First-principles data

Formula & Space group & System & Theory & Remark & Result \\
\hline
Si0.5Ge0.5(100)-(2×1), with one H on each dimer atom & - & etch step (*GeH)(*Si)2SiH + HF(g) → (*Si)2SiHF + *GeH2 (HF breaking the Si-Ge dimer bond), at the Si that starts bonded to H at 1.49, Si at 2.35, Si at 2.36 and Ge at 2.46 Å, whose 2.46 Å bond breaks, 1.22 nm² cell & r2SCAN+rVV10 & one random arrangement of the alloy & Si-F distance at the transition state (a bond that the reaction forms) 2.11 Å; Ge-H distance at the transition state (a bond that the reaction forms) 2.08 Å; scissile F–H bond length in the transition structure 1.00 Å; scissile Si–Ge bond length in the transition structure 3.08 Å; transition-state imaginary frequency ν‡ (lower limit) 293 cm^-1 \\
C11b WSi2(110) / about 10 Å of melt-quenched TaN / C11b WSi2(110) junction & - & minimum-energy sample out of 3 small ones, bottom layer first, close-packed directions ∥ & RPBE & the same calculation in r2SCAN missed its lab check; a learned potential made the glass & lowest unrelaxed work of separation among the cuts 3.43 J m-2; work of separation with relaxation, at the weakest rigid cut 2.71 J m-2; rigid work of separation (between the lower WSi2 and the TaN) 3.91 J/m²; rigid work of separation (between the TaN and the upper WSi2) 3.43 J/m² \\
C7H4O3²⁻ in aqueous solution & - & singlet; ligand, in any protonation state: salicylate & B3LYP-D4/C-PCM with no outer waters & - & highest ν_harm 3185 cm^-1 \\
Ta3N5 (tantalum(V) nitride) & Cmcm & W_{i} defect & DFT-r2SCAN & this charge state isn't settled & shortest W–N bond length, q = +4 2.14 Å \\
the reaction cyclo[CCHCHCHCH]* → cyclo[CCCHCHCH]* + H* on Ni/Si-terminated NiSi(111) & - & - & r2SCAN+rVV10//rev-vdW-DF2 & not checked against measurements & reaction energy relative to isolated adsorbed species, without coadsorbate interactions -0.60 eV \\
dissociative electron attachment to gas-phase ScCl3 yielding ScCl2⁻ + Cl & - & - & CCSD(T)//ωB97X-D3(BJ) & not checked against measurements; spin-contaminated & 0 K thermochemical threshold energy 3.70 eV \\
fluorinated β-Ga2O3(010), with 2.9 terminal F and 8.7 bridging F per nm² & - & etch step *GaF2 + HCl(g) → *GaF2-Cl + H (on 1 F) (HCl splitting its H-Cl bond), at a site with one Ga that starts bonded to F at 1.75, F at 1.99, O at 1.87, O at 1.87 and O at 2.05 Å, 1.37 nm² cell & r2SCAN+rVV10 & the surface is metastable, as it has a lower form & HOMO level of the slab before the etch step (E_vac = 0) -8.95 eV; E_LUMO (slab, before reaction, vs. vacuum) -5.68 eV \\
Be–Au pair (neutral atoms, isolated) & - & lowest-energy state found, μ > 0 for Au(δ+) polarity & scalar-relativistic r2SCAN & - & dipole at 1 Å internuclear separation -0.11 D; dipole at 1.1 Å internuclear separation 0.34 D; dipole at 1.2 Å internuclear separation 0.59 D; dipole at 1.3 Å internuclear separation 0.71 D; dipole at 1.4 Å internuclear separation 0.75 D; dipole at 1.5 Å internuclear separation 0.73 D \\